Computed values

We ran r²SCAN on tetragonal ordered Ba₀.₂₅Sr₀.₇₅TiO₃(100) (P4/mmm) (outermost layer Ti₄O₈, subsurface BaSr₃O₄, from the bulk band edges) and found that its valence band maximum below the vacuum level is 6.71 eV.
We ran r2SCAN with HSE06 band edges on a substitutional P impurity at the Se site (PSe) in monoclinic Ba₂B₄Se₁₃ (P2₁/c) (4e Wyckoff site, (x, y, z) = (0.04, 0.15, 0.84)) (remark: further charges may be stable) and found that its number of unpaired spins in charge state 0 is 1 and its number of unpaired spins in charge state -1 is 0.00.
We ran PBE0 on a Li–Ca defect pair (Liᵢ–Ca_Ga) in β-Ga₂O₃ (C2/m) and found that its donor level (0/+) above E_v is 0.89 eV.
When the (111) surface of HfGe (Fm-3m) (ending in half a plane of Ge over Hf) is calculated with r²SCAN, the surface energy per unit area is 2.45 J/m2.
When a Zn vacancy defect (VZn) in trigonal strontium zinc arsenide SrZn₂As₂ (P3̄m1) is calculated with HSE06, the acceptor level (−/0) above E_v is 0.01 eV, the acceptor level (−/0) below E_c is 1.13 eV, the double acceptor level (2−/−) above E_v is 0.06 eV and the double acceptor level (2−/−) below E_c is 1.08 eV.
When a substitutional Sc impurity at the Ta site (ScTa) in B-Ta₂O₅ is calculated with DD-RSH-CAM (remark: further charges may be stable), the zero-phonon line for electron capture in charge state -1 is 3.57 eV, the reorganization energy for electron capture by the q = -1 defect is 1.82 eV, the average phonon energy for electron capture in charge state -1 is 53 meV, the Huang–Rhys factor (lower bound) for electron capture in the -1 charge state is 34.4, the classical barrier for nonradiative electron capture in the -1 charge state is 0.42 eV and the emission peak energy for radiative electron capture in charge state -1 is 1.75 eV.
When Li on Zn's site in BaZn(BO3)F (P-6) is calculated with r2SCAN with HSE06 band edges (remark: further charges may be stable), the number of unpaired spins in charge state 0 is 1 and the number of unpaired spins in charge state -1 is 0.00.
When a Be interstitial (Beᵢ) in orthorhombic cadmium beryllium sulfide CdBeS₂ (Pna2₁) is calculated with r2SCAN with HSE06 band edges, the double donor level (+/2+) above E_v is 2.33 eV, the double donor level (+/2+) below E_c is 1.27 eV, the donor level (0/+) above E_v is 2.90 eV, the donor level (0/+) below E_c is 0.70 eV, the acceptor level (−/0) above E_v is 3.26 eV and the acceptor level (−/0) below E_c is 0.34 eV.
When the (0001) surface of DyAgPb (P63mc) (ending in half a plane of Dy over Ag and, on the other side, ending in half a plane of Dy over Pb) is calculated with r²SCAN, the mean specific surface energy is 1.20 J/m2 and the mean tensile surface stress τ (in-plane average) is -0.6 N/m.
We ran r²SCAN on rhombohedral intermetallic La₃Pd₄(112̄0) (R3̄) (outermost layer a half layer of Pd, subsurface La, Pd, La, Pd, La, 2 Pd, La and Pd) and found that its E_vac − E_F is 3.29 eV.
When monoclinic bismuth selenide BiSe₂ (C2/m) is calculated with HSE06, the calculated band gap of the monolayer is 1.79 eV.
We ran HSE06 on a substitutional Ge impurity at the In site (GeIn) in c-In₂O₃ (remark: shallow levels aren't counted) and found that its charge state stable across the entire band gap is 1 e.
We ran r²SCAN on the (110) surface of SnSi2O6 (C2/c) (ending in O over SnO) and found that its surface relaxation Δz of the outer O atoms (relative to the slab center, outward positive) is 0.17 Å.
When tetragonal SiTe₂(001) (I4̄2d) (outermost layer Si, subsurface 2 Te, from the bulk band edges) is calculated with r2SCAN+rVV10, the electron affinity χ is 4.51 eV.
We ran r2SCAN+rVV10 on rhombohedral Sb₈Te₃(0001) (R3̄m) (outermost layer Sb, subsurface Sb, Sb, Sb and Sb) and found that its E_vac − E_F is 4.31 eV.
When a substitutional Zr impurity at the Sc site (ZrSc) in Sc₂ZnO₄ spinel is calculated with r2SCAN with HSE06 band edges (remark: further charges may be stable), the number of unpaired spins in charge state +1 is 0.00 and the number of unpaired spins in charge state 0 is 1.